{"formula": "CuCr4AlTe8", "sg": "F-43m", "case": "+1.2% uniaxial strain along [110]", "xc": "DFT (PBE)", "maximum local spin moment [μB]": 2.977, "total energy per atom referenced to zero strain [meV per atom]": 0.688, "applied uniaxial stress (σ > 0 for tension) [GPa]": 0.702}
{"formula": "Hf3ZrS5Se3", "sg": "Pm", "case": "+3% [100] uniaxial strain", "xc": "PBE+D3(BJ)", "volume [Å3/atom]": 23.0}